Calculated properties

When CuCoS$_2$ (R-3m) is calculated with PBEsol+U, the computed band gap is 0.4 eV. We ran LDA on Ca2SnTe3 (Immm) and found that its Hill-averaged shear modulus G$_H$ is 27.49 GPa, its isotropic Young's modulus in the Voigt–Reuss–Hill (VRH) scheme is 68.80 GPa, its Hill-averaged Poisson ratio is 0.251, its longitudinal sound velocity v$_l$ (polycrystalline) is 3.969 km/s, its transverse sound velocity v$_t$ of the polycrystalline aggregate is 2.287 km/s and its Debye temperature from elastic wave velocities is 241.7 K. We ran r2SCAN on a neutral Sc$_\text{La}$ center (site 2 of 2) in La$_3$Y$_{12}$Sc (P4/mmm) (32-atom host supercell) and found that its D(E) averaged from about 0.4 eV below to about 0.4 eV above E$_F$ is 1.622 states/eV per atom. We ran r2SCAN on Pb3SnSe2Te2 (Cm) and found that its cell volume per atom is 32 Å³ per atom. When the (1 0 0) facet of CdHg$_2$S$_3$ (I-4m2) (8.3-Å-thick slab) is calculated with Stillinger-Weber (force field), the γ$_{surf}$ is 0.7 J m⁻². When TaNbPt6 (Pmm2) is calculated with r2SCAN+D3(BJ) (remark: doubtful: it includes the strain energy of another functional's geometry), the energy of mixing ΔE$_{mix}$ (reference states: TaPt$_3$ and NbPt$_3$, both in space group Pmmn) is -0.074 meV/atom. When Sc$_5$As$_4$S (Immm) is calculated with MACE-MPA-0 (machine-learned potential), the cell volume per atom is 20 Å³ per atom. When the (0 0 1) facet of SbVO$_4$ (P2$_1$/c) (10.3-Å-thick slab) is calculated with HSE06 (remark: not the ground state), the largest single-site spin moment (m$_{max}$) is 1.507 μB.